Calculations on BaMg(SO4)2 in R-3 (at 300 K) with r²SCAN yield a lattice contribution to the thermal conductivity of 2.6 W/(m K), a phonon thermal conductivity of the isotopically pure crystal of 2.6 W/(m K), a lattice thermal conductivity κ_L for 100 nm grains of 2.1 W/(m K), a lattice thermal diffusivity of 1.2 mm²/s, a volumetric heat capacity at constant volume of 2.14 MJ/(m³ K) and a heat-capacity-weighted anharmonic linewidth-to-frequency ratio in percent of 2.3.